Calculated properties

Al3Ag [Pm-3m, no. 221], (111) surface plane, 9.4 Å thick film
functional: PET-MAD-S 1.6 (machine-learned potential)
surface energy γ: 0.85 J m⁻²